DFT results

Within r2SCAN, Ag4Sn (C2/m) (+1.2% biaxial strain in the (100) plane) is found to have an energy relative to the unstrained cell of 1.141 meV/atom and a mean in-plane stress, positive in tension of 0.846 GPa.

monoclinic BeCuGaSe3 (Cc, No. 9) (-0.5% (001) biaxial strain) was studied in PBEsol, where its energy relative to the unstrained cell equals 0.526 meV/atom and its mean in-plane stress, positive in tension equals -0.790 GPa.

Within SevenNet-l3i5 (machine-learned potential), PbSn4Se5 (C2/m) (-1.2% biaxial strain in the (001) plane) is found to have an energy relative to the unstrained cell of 1.925 meV/atom and a mean in-plane stress, positive in tension of -0.909 GPa.

Within MACE-MPA-0 (machine-learned potential), tetragonal LaAgW2O8 (silver lanthanum tungstate) (I-4, No. 82) (under uniaxial strain of +1% in the [110] direction) is found to have an energy relative to the unstrained cell of 0.138 meV/atom and a uniaxial stress, positive in tension of 0.298 GPa.

rhombohedral Co3NiPt (R3m, No. 160) (under uniaxial strain of -1.5% in the [010] direction) was studied in EAM (force field), where its energy relative to the unstrained cell equals 1.358 meV/atom and its uniaxial stress, positive in tension equals -2.527 GPa.

Within MACE-MPA-0 (machine-learned potential), orthorhombic Hf3Si4Ta4Ti (Amm2, No. 38) (-1% (001) biaxial strain) is found to have an energy relative to the unstrained cell of 3.503 meV/atom and a mean in-plane stress, positive in tension of -3.359 GPa.

HfFeAl5 (P4/mmm) (-3.6% biaxial strain in the (110) plane) was studied in r2SCAN (remark: doubtful), where its energy relative to the unstrained cell equals 34.48 meV/atom.

C (R-3m) (+1% uniaxial strain along [0001], other dimensions held) was studied in rVV10, where its energy relative to the unstrained cell equals 0.116 meV/atom and its uniaxial stress, positive in tension equals 0.399 GPa.

Within PET-OMat-S (machine-learned potential), Ba2Bi2O5 (Ima2) (-3% biaxial strain in the (001) plane) is found to have an energy relative to the unstrained cell of 14.34 meV/atom and a mean in-plane stress, positive in tension of -3.763 GPa.

tetragonal Cu2Pd3W (P4/mmm, No. 123) (+1% (001) biaxial strain) was studied in PET-OMAD-S (machine-learned potential), where its energy relative to the unstrained cell equals 1.485 meV/atom and its mean in-plane stress, positive in tension equals 1.779 GPa.

tetragonal In3Ru (P4_2/mnm, No. 136) (+3% (110) biaxial strain) was studied in PET-OMat-S+D3(BJ) (machine-learned potential), where its energy relative to the unstrained cell equals 19.48 meV/atom and its mean in-plane stress, positive in tension equals 4.447 GPa.

orthorhombic Ge3SeSn2Te4 (Imm2, No. 44) (+2% (001) biaxial strain) was studied in PBEsol, where its energy relative to the unstrained cell equals 6.897 meV/atom and its mean in-plane stress, positive in tension equals 2.045 GPa.

Within N12, Sn3Pb3S2Te4 (Pm) (-0.5% uniaxial strain along [100]) is found to have an energy relative to the unstrained cell of 0.106 meV/atom and a uniaxial stress, positive in tension of -0.194 GPa.

Within MACE-MPA-0 (machine-learned potential), K3Na2AuO2Te (P-4m2) (-1% biaxial strain in the (001) plane) is found to have an energy relative to the unstrained cell of 0.882 meV/atom and a mean in-plane stress, positive in tension of -0.523 GPa.

Within PET-MAD-S 1.6 (machine-learned potential), Ir8Te5S7 (P1) (-2.4% biaxial strain in the (001) plane) is found to have an energy relative to the unstrained cell of 20.99 meV/atom and a mean in-plane stress, positive in tension of -7.712 GPa.

α-boron oxide (P3_121, No. 152) (under uniaxial strain of +3% in the [0001] direction) was studied in r2SCAN, where its energy relative to the unstrained cell equals 0.808 meV/atom and its uniaxial stress, positive in tension equals 1.500 GPa.

Within PBEsol, Ba2InGaO5 (Cm) (+1% biaxial strain in the (001) plane, other dimensions held) is found to have an energy relative to the unstrained cell of 1.902 meV/atom and a mean in-plane stress, positive in tension of 2.208 GPa.

Within r2SCAN, tetragonal AlAs8Ga3In4 (P-4m2, No. 115) (under uniaxial strain of +1.5% in the [110] direction) is found to have an energy relative to the unstrained cell of 1.212 meV/atom and a uniaxial stress, positive in tension of 1.016 GPa.

C18H8N4O2 (C2/m) (-2% uniaxial strain along [100]) was studied in r2SCAN+D3(BJ), where its energy relative to the unstrained cell equals 0.142 meV/atom and its uniaxial stress, positive in tension equals -0.220 GPa.

Within rev-vdW-DF2, orthorhombic Br2ClTi (Amm2, No. 38) (+0.5% (100) biaxial strain) is found to have an energy relative to the unstrained cell of 0.030 meV/atom and a mean in-plane stress, positive in tension of 0.130 GPa.

monoclinic CdHg3S2Te3Zn (Pm, No. 6) (-1% (001) biaxial strain) was studied in MACE-MPA-0 (machine-learned potential), where its energy relative to the unstrained cell equals 1.470 meV/atom and its mean in-plane stress, positive in tension equals -0.754 GPa.

W10O29 (P2/m) (+3.6% shear strain between [001] and [010]) was studied in HISS (remark: doubtful: the cells may differ in a second way, such as a distortion that only some of them made, so their differences needn't come from the stated change), where its energy relative to the unstrained cell equals 3.260 meV/atom.

Within MACE-MPA-0 (machine-learned potential), monoclinic GaIn3N2Sb2 (Pm, No. 6) (+2.4% [001] uniaxial strain, lateral dimensions fixed) (remark: doubtful: it relaxed to a cell whose proportions differ from the given one's by over 8%) is found to have an energy relative to the unstrained cell of 1.706 meV/atom and a uniaxial stress, positive in tension of 0.937 GPa.

Within r2SCAN, L12 NbRu3 (Pm-3m) (+1.2% uniaxial strain along [110]) (remark: doubtful) is found to have an energy relative to the unstrained cell of 1.809 meV/atom.

trigonal Cu2MgPd3 (P-3m1, No. 164) (+1.5% (10-10) biaxial strain) was studied in PET-OMAD-S (machine-learned potential), where its energy relative to the unstrained cell equals 3.814 meV/atom and its mean in-plane stress, positive in tension equals 2.921 GPa.

FeSi-type chromium monosilicide (+1.5% (111) biaxial strain) was studied in PBEsol, where its energy relative to the unstrained cell equals 6.979 meV/atom and its mean in-plane stress, positive in tension equals 6.179 GPa.

Within vdW-DF-cx, orthorhombic Cl2HNa (Pnnm, No. 58) (+4.5% [010] uniaxial strain, lateral dimensions fixed) is found to have an energy relative to the unstrained cell of 3.817 meV/atom and a uniaxial stress, positive in tension of 1.255 GPa.

orthorhombic PdTa6V2 (Immm, No. 71) (+1.5% [010] uniaxial strain, lateral dimensions fixed) was studied in SevenNet-0 (machine-learned potential) (remark: doubtful: it relaxed to a cell whose proportions differ from the given one's by over 8%), where its energy relative to the unstrained cell equals 2.841 meV/atom and its uniaxial stress, positive in tension equals 3.490 GPa.

rhombohedral Ni7W6 (R-3m, No. 166) (+1.5% (0001) biaxial strain) was studied in PET-OMat-S (machine-learned potential), where its energy relative to the unstrained cell equals 8.213 meV/atom and its mean in-plane stress, positive in tension equals 6.567 GPa.

Within PET-OMAD-S (machine-learned potential), triclinic copper tungstate (under uniaxial strain of +2% in the [001] direction) is found to have an energy relative to the unstrained cell of 0.992 meV/atom and a uniaxial stress, positive in tension of 1.308 GPa.

Within r2SCAN, Ru3RhCo6 (P3m1) (+4.5% uniaxial strain along [1-100]) (remark: doubtful) is found to have an energy relative to the unstrained cell of 20.96 meV/atom and a uniaxial stress, positive in tension of 11.96 GPa.

Within rev-vdW-DF2, rhombohedral Ge6SnTe8 (R-3, No. 148) ([11-20]–[0001] shear strain: +0.75%) is found to have an energy relative to the unstrained cell of 0.030 meV/atom and a shear stress of 0.042 GPa.